Rb4SeSO6 (P3m1) by SevenNet-0 (machine-learned potential) → shear modulus (Hill average) 4.80 GPa, Young's modulus (Hill average) 13.26 GPa, elastic constant C11 39.22 GPa, elastic constant C12 16.28 GPa, elastic constant C13 11.67 GPa, elastic constant C33 21.25 GPa
wolframite-type NbScO$_{4}$ (No. 13) by r²SCAN → shear modulus (Hill average) 69.19 GPa, Young's modulus (Hill average) 183.9 GPa, Poisson's ratio (Hill average) 0.329, longitudinal speed of sound in a polycrystal 7.541 km/s, transverse speed of sound in a polycrystal 3.804 km/s
orthorhombic Hg$_{4}$CdTe$_{5}$ (No. 44) by Stillinger-Weber (force field) → shear modulus (Hill average) 15.43 GPa, Young's modulus (Hill average) 41.28 GPa, Poisson's ratio (Hill average) 0.338, longitudinal speed of sound in a polycrystal 2.870 km/s, transverse speed of sound in a polycrystal 1.421 km/s, elastic Debye temperature 147.0 K; vs observed: Hg0.8Cd0.2Te (alloy, F-43m): Young's modulus = 48.1 GPa (single crystal, (111) face, Bridgman-grown)
Hf2N2S (P-3m1) by GGA-PBEsol → shear modulus (Hill average) 88.40 GPa, Young's modulus (Hill average) 228.1 GPa, elastic constant C11 311.3 GPa, elastic constant C12 161.8 GPa, elastic constant C13 104.2 GPa
V6MoRh (Cmmm) by SevenNet-l3i5 (machine-learned potential) → shear modulus (Hill average) 48.25 GPa, Young's modulus (Hill average) 133.7 GPa, Poisson's ratio (Hill average) 0.385, longitudinal speed of sound in a polycrystal 5.848 km/s, transverse speed of sound in a polycrystal 2.528 km/s, elastic Debye temperature 353.9 K
tetragonal HgRuZr$_{2}$ (No. 123) by PET-MAD-S 1.6 (machine-learned potential) → shear modulus (Hill average) 21.39 GPa, Young's modulus (Hill average) 60.51 GPa, elastic constant C11 184.8 GPa, elastic constant C12 83.78 GPa, elastic constant C13 93.94 GPa, elastic constant C33 151.5 GPa
orthorhombic PdCa$_{2}$O$_{4}$ (No. 65) by LDA → shear modulus (Hill average) 58.65 GPa, Young's modulus (Hill average) 150.2 GPa, Poisson's ratio (Hill average) 0.280, longitudinal speed of sound in a polycrystal 6.632 km/s, transverse speed of sound in a polycrystal 3.663 km/s
tetragonal Al$_{4}$CuNi$_{5}$ (No. 123) by PET-OMat-S (machine-learned potential) → shear modulus (Hill average) 56.50 GPa, Young's modulus (Hill average) 151.7 GPa, elastic constant C11 180.6 GPa, elastic constant C12 151.0 GPa, elastic constant C13 148.3 GPa, elastic constant C33 190.9 GPa